Simulation summary

We ran DFT (r2SCAN) on AlGa₂B₃N₃P₃ (P31m) (remark: doubtful: it includes the strain energy of another functional's geometry) and found that its mixing energy relative to AlBNP and GaBNP in the P3m1 structure is -1.075 meV atom⁻¹.

When the (11-20) CoNiAl surface (P3m1) (3.9 Å film) is calculated with DFT-PBE, the DOS within ~0.2 eV of E_F is 1.327 states/eV per atom, the spin polarization around the Fermi energy is -46.77 % and the maximum local spin moment is 1.675 μB.